Simulation summary

- TiCu3Te4 in P-43m, No. 215: r²SCAN+rVV10 magnetization M 0.00 μ_B/atom
- NaCl-type ScSe, spin-orbit: if heavy: r²SCAN r2SCAN electron-phonon resistivity at room temperature in the lowest-resistivity direction, including any SOC correction 55.80 μΩ-cm, r2SCAN electrical resistivity anisotropy ratio (max/min, including any SOC correction) 1.00, Ziman resistivity ρe-ph at T = 77 K (r²SCAN plus SOC correction, if any) 11.58 μΩ-cm, phonon-limited TCR at room temperature (r2SCAN, including any SOC correction) 0.345 % per K, r2SCAN Drude scattering time τ of electrons at room temperature, including any SOC correction 2.4 fs, bare plasma frequency from the r2SCAN functional, after any correction for spin-orbit effects 6.01 eV